{"formula": "Ag2CuTaS4", "sg": "P-42m", "xc": "r²SCAN", "cell volume per atom [Å³ per atom]": 25.4}
{"formula": "AcPaC2", "sg": "R-3m", "xc": "r²SCAN", "crystallographic density Dx [g cm⁻³]": 10.36, "E_compound − E_competing phases [meV per atom]": 175, "cohesive energy of the solid [eV atom⁻¹]": 6.49, "Fermi-level density of states [per eV per atom]": 0.61}